| compound | system | method | remark | result |
|---|---|---|---|---|
| aqueous-phase rupture of the Si–Ge linkage in SiH(OH)₂-GeH₃, a cluster mimicking SiGe, by HF₂⁻ in the presence of NH₄⁺ | 3 more waters included explicitly, 1 mol dm⁻³ etchant with its components already associated, proceeds associatively | LC-ωPBE-D3(BJ)/SMD//B3LYP-D4 | this method missed its lab check; in ωB97M-V/SMD it lies below a neighboring minimum, so is no barrier from that side | Gibbs energy of the third transition state relative to the separated reactants (H transfer, 25 °C) 35.3 kJ/mol |
| aqueous Si–N bond cleavage in Si(NHSiH₃)F₂-NHSiH₃ (Si3N4 cluster model) by H2O with the assistance of NH₃ | 3 additional explicit water molecules, 1 M etchant, associative mechanism | r²SCAN-D4/SMD//B3LYP-D4 | this method missed its lab check; in ωB97M-V/SMD it lies below a neighboring minimum, so is no barrier from that side | Gibbs energy of the third transition state relative to the separated reactants (H transfer, 25 °C) -6.5 kJ/mol; Gibbs energy of the fourth transition state relative to the separated reactants (Si-N breaks, 25 °C) 3.4 kJ/mol |
| the aqueous cleavage of the Si-O bond of Si(OSi(OH)3)F2-OSi(OH)3 (a cluster model of SiO2) by HF2⁻ | 3 further explicit waters, etchant at 1 mol/L, associative path | LC-ωPBE-D3(BJ)/SMD//B3LYP-D4 | this method missed its lab check; in ωB97M-V/SMD it lies below a neighboring minimum, so is no barrier from that side | Gibbs energy of the third transition state relative to the separated reactants (H transfer, 25 °C) -2.2 kJ/mol |
| Si-N cleavage reaction in silicon nitride wet etching by aqueous OH⁻ (model cluster Si(OH)₃-NHSiH₃) | 4 additional explicit water molecules, 1 M etchant, associative mechanism | PBE0-D3(BJ)/SMD//B3LYP-D4 | this method missed its lab check; in ωB97M-V/SMD it lies below a neighboring minimum, so is no barrier from that side | Gibbs energy of the third transition state relative to the separated reactants (Si-N breaks and H transfer, 25 °C) 28.7 kJ/mol |
| Si–O bond rupture in Si(OH)₃-OH on reaction with H₃PO₄ in aqueous medium | 4 additional explicit water molecules, 1 M etchant, associative mechanism | r²SCAN-D4/SMD//B3LYP-D4 | this method missed its lab check | Gibbs energy of the third transition state relative to the separated reactants (Si-O breaks, 25 °C) 45.0 kJ/mol; Gibbs energy of the product complex relative to the separated reactants (25 °C) 6.6 kJ/mol |
| the aqueous cleavage of the Si-H bond of SiH3-H by OH⁻ with N(CH3)4⁺ | 3 further explicit waters, etchant at 1 mol/L, its parts already together, associative path | r²SCAN-D4/SMD//B3LYP-D4 | this method missed its lab check; in ωB97M-V/SMD it lies below a neighboring minimum, so is no barrier from that side | Gibbs energy of the third transition state relative to the separated reactants (H transfer, 25 °C) 20.6 kJ/mol |
| the aqueous cleavage of the Si-N bond of Si(NH2)3-NHBH2 (a cluster model of SiBN) by water (helped by H3PO4) | 3 further explicit waters, etchant at 1 mol/L, associative path | ωB97M-V/C-PCM//B3LYP-D4 | this method missed its lab check; in ωB97M-V/SMD it lies below a neighboring minimum, so is no barrier from that side | Gibbs energy of the third transition state relative to the separated reactants (H transfer, 25 °C) -35.7 kJ/mol |
| Si-N cleavage reaction in silicon nitride wet etching by aqueous OH⁻ (model cluster Si(NH₂)₂F-NHSiH₃) | 6 additional explicit water molecules, 1 M etchant, associative mechanism | ωB97M-V/SMD//B3LYP-D4 | this method missed its lab check; in ωB97M-V/SMD it lies below a neighboring minimum, so is no barrier from that side | Gibbs energy of the third transition state relative to the separated reactants (Si-N breaks and H transfer, 25 °C) 9.7 kJ/mol |
| Si–N bond cleavage in water of the SiRN model cluster Si(SiH₃)₂(NH₂)–NHSiH₃ by HF | 3 additional explicit water molecules, 1 M etchant, associative mechanism | ωB97M-V/C-PCM//B3LYP-D4 | this method missed its lab check; no saddle was found, so a constrained structure stands in for it; in ωB97M-V/SMD it lies below a neighboring minimum, so is no barrier from that side | Gibbs energy of the third transition state relative to the separated reactants (Si-N breaks, 25 °C) 1.4 kJ/mol |
| wet-etch step in which HF in water breaks the Si-Ge bond of the SiGe cluster model SiH₂(GeH₃)-GeH₃ | 6 additional explicit water molecules, 1 M etchant, associative mechanism | r²SCAN-D4/SMD//B3LYP-D4 | this method missed its lab check; in ωB97M-V/SMD it lies below a neighboring minimum, so is no barrier from that side | Gibbs energy of the third transition state relative to the separated reactants (H transfer, 25 °C) 85.7 kJ/mol |
| aqueous hydrolysis of the Si-O bond of Si(OH)₂-O in the ring Si(OH)₂O(SiH₂O) (a cluster model of strained SiO₂) | 3 additional explicit water molecules, pure water, associative mechanism | LC-ωPBE-D3(BJ)/SMD//B3LYP-D4 | this method missed its lab check; no saddle was found, so a constrained structure stands in for it | Gibbs energy of the third transition state relative to the separated reactants (Si-O breaks, 25 °C) 31.9 kJ/mol |
| Sn-O bond-breaking step in wet etching of a tin-oxo resist by aqueous HF (cluster model Sn(CH₃)₂(OH)-OSn(OH)₂CH₃) | 3 additional explicit water molecules, 1 M etchant, pathway in which the metal first binds the incoming group | ωB97M-V/SMD//B3LYP-D4 | this method missed its lab check; no saddle was found, so a constrained structure stands in for it; includes the metal's uptake of water; the metal may hold too few waters; forms with a further bridge, which can be much lower, were left out | Gibbs energy of the third transition state relative to the separated reactants (Sn-O forms and Sn-O breaks, 25 °C) -10.5 kJ/mol |
| the aqueous cleavage of the Si-N bond of Si(NH2)3-N(SiH3)2 (a cluster model of silicon nitride) by HF with H3PO4 | 3 further explicit waters, etchant at 1 mol/L, its parts already together, associative path | ωB97M-V/C-PCM//B3LYP-D4 | this method missed its lab check | Gibbs energy of the third transition state relative to the separated reactants (Si-O forms and H transfer, 25 °C) -41.8 kJ/mol; Gibbs energy of the third intermediate relative to the separated reactants (adduct, 25 °C) -137.8 kJ/mol |
| Si-Ge bond breaking by acid hydrolysis (H₃O⁺, aqueous) in the Si(OH)₃-GeH₃ cluster model of SiGe | 3 additional explicit water molecules, 1 M etchant, associative mechanism | ωB97M-V/SMD//B3LYP-D4 | this method missed its lab check; in ωB97M-V/SMD it lies below a neighboring minimum, so is no barrier from that side; probably too high, as the hydronium must stay beside the bond | Gibbs energy of the third transition state relative to the separated reactants (3 H transfers, 25 °C) 101.2 kJ/mol |
| Si-N bond scission by aqueous HF in Si(NH₂)(OH)₂-N(SiH₃)₂ (a model cluster for Si3N4) | 3 additional explicit water molecules, 1 M etchant, associative mechanism | r²SCAN-D4/SMD//B3LYP-D4 | this method missed its lab check; in ωB97M-V/SMD it lies below a neighboring minimum, so is no barrier from that side | Gibbs energy of the third transition state relative to the separated reactants (H transfer, 25 °C) 23.1 kJ/mol |
| wet-etch step in which H₃PO₄ in water breaks the Ga-P bond of the GaP cluster model GaCl₂(H₂O)-PH₂ | 3 additional explicit water molecules, 1 M etchant, pathway in which the metal first binds the incoming group | PBE0-D3(BJ)/SMD//B3LYP-D4 | this method missed its lab check; in ωB97M-V/SMD it lies below a neighboring minimum, so is no barrier from that side; includes the metal's uptake of water; the metal may hold too few waters | Gibbs energy of the third transition state relative to the separated reactants (Ga-P breaks, 25 °C) -1.8 kJ/mol |
| the aqueous cleavage of the Si-N bond of Si(NHSiH3)2(NH2)-NH2 (a cluster model of silicon nitride) by H2PO4⁻ | 3 further explicit waters, etchant at 1 mol/L, associative path | ωB97M-V/SMD//B3LYP-D4 | this method missed its lab check | Gibbs energy of the third transition state relative to the separated reactants (Si-N breaks, 25 °C) -6.2 kJ/mol; Gibbs energy of the product complex relative to the separated reactants (25 °C) -50.1 kJ/mol |
| aqueous hydrolytic cleavage of Si-N in Si(NH₂)₂-NH within the Si(NH₂)₂NH(SiH₂NH)₃ ring, a model for silicon nitride | 3 additional explicit water molecules, pure water, associative mechanism | ωB97M-V/C-PCM//B3LYP-D4 | this method missed its lab check; in ωB97M-V/SMD it lies below a neighboring minimum, so is no barrier from that side | Gibbs energy of the third transition state relative to the separated reactants (H transfer, 25 °C) 50.3 kJ/mol |
| Si-O scission of Si(C₆H₅)(OH)₂-OSiH₃ by H2O in pure water, modelling a low-k film or a silane-derived monolayer | 3 additional explicit water molecules, pure water, associative mechanism | LC-ωPBE-D3(BJ)/SMD//B3LYP-D4 | this method missed its lab check; in ωB97M-V/SMD it lies below a neighboring minimum, so is no barrier from that side | Gibbs energy of the third transition state relative to the separated reactants (Si-O breaks and H transfer, 25 °C) 77.7 kJ/mol |
| oxidation by H₂O₂(aq) combined with F⁻ of the germanium-silicon bond in the GeH₃-SiH₃ cluster used to model SiGe | multi-step oxidation pathway, 3 extra explicit waters, 1 mol L⁻¹ pre-associated etchant | PBE0-D3(BJ)/SMD//B3LYP-D4 | this method missed its lab check; no saddle was found, so a constrained structure stands in for it; in ωB97M-V/SMD it lies below a neighboring minimum, so is no barrier from that side | Gibbs energy of the third transition state relative to the separated reactants (Si-O forms, 25 °C) 61.3 kJ/mol |
| the aqueous oxidation of the Si-P bond of Si(OH)3-PH2 (a cluster model of phosphorus-doped silicon) by peracetic acid | 3 further explicit waters, etchant at 1 mol/L, multistep oxidation | ωB97M-V/SMD//B3LYP-D4 | this method missed its lab check; in ωB97M-V/SMD it lies below a neighboring minimum, so is no barrier from that side | Gibbs energy of the third transition state relative to the separated reactants (Si-P breaks and 4 H transfers, 25 °C) -297.7 kJ/mol |
| aqueous cleavage of the Si-As bond of SiH2(OH)-AsH2 (a cluster model of arsenic-doped silicon) by acid hydrolysis with H3O⁺ | 3 additional explicit water molecules, 1 M etchant, associative mechanism | PBE0-D3(BJ)/SMD//B3LYP-D4 | this method missed its lab check; the vibrations don't confirm a saddle; probably too high, as the hydronium must stay beside the bond | Gibbs energy of the third transition state relative to the separated reactants (Si-As breaks and H transfer, 25 °C) 53.0 kJ/mol |
| the aqueous cleavage of the Si-H bond of Si-H at a corner of a ten-atom cage cut from silicon and capped with H, as on a (111) face (a cluster model of silicon) by water (helped by NH3) | 3 further explicit waters, etchant at 1 mol/L, associative path | LC-ωPBE-D3(BJ)/SMD//B3LYP-D4 | this method missed its lab check; in ωB97M-V/SMD it lies below a neighboring minimum, so is no barrier from that side | Gibbs energy of the third transition state relative to the separated reactants (H transfer, 25 °C) 97.8 kJ/mol |
| Si-H cleavage, SiH(CH₃)₂-H cluster for H-rich SiC or SiCO, OH⁻, aqueous | 3 additional explicit water molecules, 1 M etchant, associative mechanism | ωB97M-V/C-PCM//B3LYP-D4 | this method missed its lab check; in ωB97M-V/SMD it lies below a neighboring minimum, so is no barrier from that side | Gibbs energy of the third transition state relative to the separated reactants (H transfer, 25 °C) 28.4 kJ/mol |